According to HSE06, LiHg3S3I (space group No. 160) has a calculated band-gap energy of 1.4 eV.
At the HSE06 level, Tl2Ga2Sb2O7 (space group P-3m1) shows a calculated band-gap energy of 3.9 eV.